Simulation summary

- cubic Y2O3 (Ia-3), N on O's site next to Si on Y's site, charge +3, spin 1/2, on the Y site with 6 O at a mean 2.28 Å, about C1 symmetry, nucleus: O with 1 Si at 1.66 Å and 3 Y at 2.35 to 2.59 Å, 2.61 Å from the atom with the most spin: HSE06 net p-electron spin within the atom's projector augmented-wave sphere 0.015 electrons
- ordered Hf<sub>0.5</sub>Zr<sub>0.5</sub>O<sub>2</sub> (Pc, no. 7), O-site vacancy next to a Ga atom occupying a Hf lattice site, polar orthorhombic phase, Hf and Zr in alternate (001) planes, charge -2, spin 1/2, on the O site with 2 Hf and 1 Zr at a mean 2.11 Å, about C1 symmetry, nucleus: O with 1 Hf at 2.02 Å, 1 Ga at 2.04 Å and 1 Zr at 2.15 Å, 4.19 Å from the atom with the most spin: HSE06 net p-electron spin within the atom's projector augmented-wave sphere 0.006 electrons